Calculated properties

formula, space group, case, functional, remark, result
Ti-doped polar orthorhombic ZrO2 (Pca2₁) with Ti on 6.25% of cation sites, -, "σ = 0, Zr30Ti2O64 SQS (one configuration), monodomain, direction 1 = longest axis, direction 3 = +P defined from the fluorite structure", HSE, not checked against measurements, "piezoelectric coefficient d33 -2.0 pm/V; piezoelectric coefficient d31 -9.0 pm/V; piezoelectric coefficient d32 -2.8 pm/V; piezoelectric coefficient d15 -7.8 pm/V; piezoelectric coefficient d24 7.4 pm/V; d33,f of a substrate-clamped film along the c axis -4.47 pm/V"
monoclinic zirconium(IV) oxide, -, "Al-H pair (Al_Zr–H_i), charge 0, atom: O with 1 H at 0.97 Å, 1 Al at 2.13 Å and 2 Zr at 2.32 Å, 1.0 Å from the defect", HSE06 ΔSCF on r2SCAN geometries, such values missed their lab check, oxygen 1s core-electron binding energy minus its value at the same site in the defect-free lattice 1.97 eV; O 1s BE shift referenced to the mean over O sites in the pristine host 1.72 eV
gas-phase reaction Ru(CO)4(NMe3) → Ru(CO)3(NMe3) + CO, -, -, PBE0-D3(BJ), -, "initial-state Ru-C bond length for the ligand that is lost 1.933 Å; total Mayer-Wiberg bond order to the leaving ligand 0.83; relaxed force constant of the breaking bond 225 N/m; q_Bader(LG), reactant (LG = leaving group) -0.26 e; electronic dissociation energy with fragments kept at their geometries in the reactant 184 kJ mol⁻¹"
H-elimination step cyclo[CCCH2CH2CCCH2CH2]* → cyclo[CCCH2CH2CCCH2CH]* + H* on an Ir(211) slab, -, -, rev-vdW-DF2, -, stretched C-H bond length in the TS geometry (bond breaking) 1.55 Å; TS imaginary mode frequency with a frozen slab (absolute value) 778 1/cm; Bader charge on the adsorbate in the transition state (net) -0.57 e; E_ZPE(TS) − E_ZPE(IS) -0.14 eV
3C-carborundum, -, "Co-for-Si substitution (Co_Si), charge state +1", HSE06 (partly with r2SCAN force constants) + T-matrix, "not checked against measurements; the defect's scattering is probably a little low; a weak resonance can come from the cell's size; from a small supercell, whose images affect the defect strongly", phonon-scattering resonance frequency f_res 6.6 THz
Al3Sc (scandium trialuminide), "Pm-3m, #221", "aluminum atoms randomly occupying scandium lattice sites, 2.9 defects per 100 lattice sites, i.e. 12% of the Sc sublattice", GGA-PBEsol, -, N(EF) 0.38 states/(eV atom)
CH2CNCH2* → CH2NCCH* + H* on Ni/Si-terminated NiSi(111), -, -, RPBE//rev-vdW-DF2, not checked against measurements; the surface itself rearranges, ΔE_rxn (species adsorbed separately) -0.05 eV
excess oxygen atom in a-Ta2N, -, "one supercell, highest-energy transition state of the easiest percolating path, with Ta atoms at 1.95, 2.00 and 2.00 Å, ZPE not included", RPBE on rescaled r2SCAN geometries, not checked against measurements; for H in metallic glasses such barriers are mostly above the measured ones; a learned potential made the glass, permeability activation energy EΦ per atom referenced to ³O2(g) -1.64 eV
a-SiO2 surface with OH coverage of 4.1 nm⁻², -, "etch step (*O)2SiF2 + H(g) → (*O)SiF2• + *OH (H• breaking the Si-O back bond, from the O side; once the site has reacted with 1 HF), initial-state bond distances from one Si at the site: 1.57 and 1.58 Å to F, 1.60 and 1.61 Å to O, with the 1.61 Å bond breaking, surface cell of 1.45 nm²", r2SCAN+rVV10, "not checked against measurements; one patch of a glass that a learned potential made; one site of one small amorphous model; the surface is metastable, as it has a lower form", energy of adsorption before reaction (negative = favourable) -0.05 eV; ΔE (separated reactants → product) 0.35 eV
wurtzite AlN doped with 41.7% Sc on the cation sites, -, "(0001) film, in-plane biaxial strain 0%, a single quasi-random Al28Sc20N48 configuration", r2SCAN+rVV10, -, mean in-plane Born effective charge of Al (plane normal to c) 2.67 e; mean Z*33 of Al (3 ∥ c) 2.81 e; mean in-plane Born effective charge of Sc (plane normal to c) 3.01 e; mean Z*33 of Sc (3 ∥ c) 3.23 e; mean in-plane Born effective charge of N (plane normal to c) -2.81 e; mean Z*33 of N (3 ∥ c) -2.98 e
"amorphous multicomponent oxide with In, Ga and Zn cations in a mole ratio of 2:1:1", -, "O atom (bonded to 1 In, 1 Ga and 1 Zn; to 2 Ga and 1 Zn without the defect; 1.77 Å from the defect) at an O vacancy (charge +2; the missing O was bonded to 2 In and 2 Ga; nearest metals In at 2.2 Å, In at 2.5 Å, Ga at 2.5 Å, Ga at 2.6 Å and In at 3.0 Å)", r²SCAN, "not checked against measurements; a learned potential made the glass; includes a lasting rearrangement of the glass; without the cell's charged background, about 0.2 eV higher per unit of positive charge; with the core hole its sign may differ", "O 1s binding energy shift without final-state effects, relative to the O average in the defect-free film -0.19 eV; initial-state contribution to the O 1s binding energy shift, referenced to the same atom with no defect present 0.15 eV"
AuCu3-type YTl3, -, r2SCAN-relaxed structure, LAK + Boltzmann transport with a constant relaxation time, the same calculation in r2SCAN missed its lab check on Hall coefficients for a constant mean free path; the mean Hall coefficient's sign depends on the scattering that is assumed, "ordinary RH at 295 K (low-field limit, negative if electron-like) -2.74 ×10⁻¹⁰ m³/C"